Simulation summary

According to DFT (PBE), Au$_{2}$Er$_{7}$Te$_{2}$ (space group Imm2) has an E$_{form}$ of -0.8 eV per atom.